AlPN2 in P21 by r2SCAN -> net magnetic moment 0.00 μB per atom
Ni3Cs2S4 in Fmmm by r²SCAN+rVV10 -> net magnetic moment 0.00 μB per atom